DFT results

According to DFT (r2SCAN), the (100) Ti₈In surface (I4/mmm) (8.9 Å thick film) has a surface energy per unit area of 2.25 J/m^2.
According to r2SCAN+SOC, the (100) YCu₂Si₂ surface (I4/mmm) (5.9 Å thick film) has a surface energy per unit area of 1.78 J/m^2.
At the HISS level, the (100) Zr₂ZnN surface (Cmcm) (4.9 Å thick film) (remark: doubtful: it includes the strain energy of another functional's geometry) shows a surface energy per unit area of 2.28 J/m^2.
According to HSEsol, the (010) Pb₅SSe₂Te₂ surface (C2/m) (4.4 Å thick film) (remark: doubtful: it includes the strain energy of another functional's geometry) has a surface energy per unit area of 0.23 J/m^2.
At the PET-OMAD-S (machine-learned potential) level, the (110) Ta₄W₃Mo₄ surface (C2/m) (8.9 Å thick film) shows a surface energy per unit area of 3.17 J/m^2.
At the SevenNet-0 (machine-learned potential) level, the (001) La₃Co surface (Pnma) (6.5 Å thick film) shows a surface energy per unit area of 0.49 J/m^2.
According to DFT (r2SCAN), the (110) Zr₂Ru₃PdSi₃ surface (Amm2) (3.5 Å thick film) has a surface energy per unit area of 2.27 J/m^2.
According to PET-MAD-S 1.6 (machine-learned potential), the (10-10) surface of SrMgSe2 (R-3m) (9.5 Å film) (remark: doubtful: the cells may differ in a second way, such as a distortion that only some of them made, so their differences needn't come from the stated change) has a surface energy per unit area of 0.83 J/m^2.